Computed values

Compound  Symmetry  System  Functional  Remark  Result
PdInTaO$_6$  P4$_2$nm  calculated at 300 K  r2SCAN meta-GGA  -  lattice thermal conductivity (a) 16 W/(m K); lattice thermal conductivity (b) 16 W/(m K); lattice thermal conductivity (c) 17 W/(m K)
quadruple perovskite CaCu$_3$Ru$_4$O$_{12}$  -  -  r2SCAN meta-GGA  -  rms displacement along one axis at 0 K (Ca) 0.053 Å; rms displacement along one axis at 0 K (Cu) 0.037 Å; rms displacement along one axis at 0 K (Ru) 0.029 Å; rms displacement along one axis at 0 K (O) 0.055 Å
SrCaMgAs$_2$  Cmc2$_1$  -  r²SCAN+rVV10  -  isochoric specific heat at 298 K 0.389 J/(g K)
Mg3MoN4  Pmn21  at 600 K  r2SCAN meta-GGA  -  frequency below which heat is carried (50%) 93 cm-1; frequency below which heat is carried (90%) 234 cm-1
Na$_4$Mn$_2$O$_5$  Fddd  calculated at 600 K  r²SCAN+U  -  median speed (heat carriers along the worst direction) 2.8 km/s; median lifetime (heat carriers along the worst direction) 2.3 ps
YSc$_4$O  Cmcm  -  r2SCAN meta-GGA  -  phonon energy below which half of the resistivity at 77 K lies 12 meV
Ca(OH)Cl  P6$_3$mc  -  r2SCAN meta-GGA  signs depend on the cell's orientation  electrons' part of the Pockels coefficient (r33) -0.60 pm/V; electrons' part of the Pockels coefficient (r51) -0.06 pm/V; electrons' part of the Pockels coefficient (r13) -0.06 pm/V
MnAlGe  Pnma  -  r2SCAN meta-GGA  -  mean on site force constant (Mn) 113 N/m; mean on site force constant (Al) 108 N/m; mean on site force constant (Ge) 108 N/m